DFT results

RPBE//rev-vdW-DF2 predicts that *CF2O → *CFO + *F over Ru(0001) has an activation barrier from the adsorbed reactant of 0.10 eV and an energy of the transition state relative to the gas-phase reactant of 0.11 eV.